Within r2SCAN+D3(BJ), BaPtTeO6 (P312) is found to have a formation energy of -1.59 eV/atom. Within PBEsol, Mg2Zn3Se5 (#160) is found to have a formation energy of -0.87 eV/atom. KO4Cl (#121) was studied in MACE-MPA-0 (machine-learned potential), where its formation energy equals -0.82 eV/atom. Experiment gives KO4Cl (Pnma) a formation enthalpy of -430.1 kJ/mol (298 K). ZrCu2Al (#194) was studied in WC (remark: doubtful: it includes the strain energy of another functional's geometry), where its formation energy equals -0.39 eV/atom.